DFT results

Compound  Case  Functional  Remark  Binding energy (positive if bound) relative to a free F atom (charge +1 before and after) [eV]  Binding energy (positive if bound) relative to a free F atom (Fermi level at the VBM of amorphous InGaZnO4) [eV]  Binding energy (positive if bound) relative to a free F atom (Fermi level at mid-gap of amorphous InGaZnO4) [eV]  Binding energy (positive if bound) relative to a free F atom (Fermi level at the CBM of amorphous InGaZnO4) [eV]
an O vacancy with added F near the interface of amorphous SiO2 on amorphous InGaZnO4  5.6 Å into the amorphous SiO2 from interface 1  HISS  one site in one model; not checked against measurements  7.08  3.11  4.89  6.67